Computed values

1. ordered PtTe0.75Se1.25 (space group #6): DFT-PBEsol volume per atom 21.6 Å^3/atom
2. Zr2NiGe2 (space group #12), (001) surface, slab thickness = 8.5 Å: SG4 DOS within ~0.2 eV of E_F 0.989 states/eV per atom
3. SiN2 (space group Pa-3), (001) surface, 6.7 Å film: TASK ionisation energy 5.81 eV
4. Mg2La3In4 (space group #12), neutral Mg vacancy, 36-atom cell, chemical potentials of the pure elements: optPBE-vdW (remark: doubtful: it includes the strain energy of another functional's geometry) ΔE_f 1.09 eV
5. BaCuAs (space group #198), (001) surface, slab thickness = 9.9 Å: HSEsol calculated minimum vertical band gap 1.693 eV
6. ScZr2N3, thin (10-10)-oriented layer, ≈11-Å-thick layer, film plane {211} in the underlying cubic frame, outermost N exchanged for C: DFT-PBEsol calculated band-gap energy 0.00 eV
7. ordered Sn0.25Ge0.25Si0.5O2 (space group #3), substitutional Bi impurity at the Sn site, site fraction 1/4: DFT-HSE06 unit-cell edge length a 4.352 Å, lattice constant b 5.271 Å, c-axis lattice parameter 4.776 Å, average distance from the dopant site to its 6 nearest neighbors 2.140 Å, ΔV/V (per-atom volumes) 1.694 %
8. MnFeGa (space group #107): DFT-r2SCAN (remark: doubtful: it relaxed to a cell whose proportions differ from the given one's by over 8%; without LO-TO splitting) highest optical phonon frequency at Γ 252 cm-1
9. ZrRuI6 (space group P31m), Y substituting for Zr, 1 in 6: DD-r2SCANH (remark: doubtful) calculated largest energy gap near the Fermi level 1.345 eV
10. Mn3Al9Si (space group #194), substitutional Ag impurity at the Mn site, site fraction 1/6: DFT-r2SCAN substitutional energy 2.06 eV
11. Sc2NbZn (space group #123), (110) surface, slab thickness = 4.3 Å: DFT-r2SCAN mean NN distance 2.744 Å, distance between the top and bottom atomic planes of the slab 2.421 Å, closest atom–atom distance 2.701 Å
12. RbK5P2 (space group P3m1), (11-20) surface, 14.1 Å film: r2SCAN+D3(BJ)-ATM surface energy per unit area 0.34 J/m²